formation of SiHBr2* and an adsorbed bromine atom from SiHBr3* on silicon-terminated C49-type TiSi2(021) (Miller indices for a < c < b) by rev-vdW-DF2 (remark: the saddle is mainly another motion than the bond's breaking; further bonds break past the saddle) => Si–Br distance in the transition state, breaking bond 2.25 angstrom, ν_imag of the transition state (magnitude, slab frozen) 97 cm^-1, net atomic Bader charges summed over the adsorbate in the transition state -0.22 e, ZPE correction to the forward barrier -0.05 eV
single Pd atom on freestanding 1H-TaS2 monolayer with one S vacancy in the top S layer by rev-vdW-DF2 (remark: the same calculation in r2SCAN+rVV10 missed its lab check) => Eb at the lowest-energy site, relative to the free atom (positive = bound) 3.88 eV, ΔETS for atom permeation, referenced to the gas-phase atom -1.37 eV, formation energy at the most stable site, referenced to bulk Pd 0.15 eV, relative energy of the pass-through transition state (zero: Pd atom in its bulk) 2.65 eV, lowest-energy-site energy with respect to an adatom on the pristine monolayer -0.74 eV, transition-state energy for passing through the sheet, relative to an adatom on the pristine sheet 1.76 eV
gas-phase dissociation Li(MeCp)⁺ → Li⁺ + MeCp by ωB97M-V//ωB97X-D3(BJ) (remark: not checked against measurements) => E_diss at 0 K 1.65 eV
gas-phase reaction PH2(NiPr2) → PH2(NHiPr) + propene by transition-state theory on r2SCAN-D4//PBE0-D3(BJ) (remark: not checked against measurements) => log10 k_uni (s⁻¹) in the high-pressure limit at 200 °C -15.8, log10 k_uni (s⁻¹) in the high-pressure limit at 300 °C -10.6, log10 k_uni (s⁻¹) in the high-pressure limit at 400 °C -7.0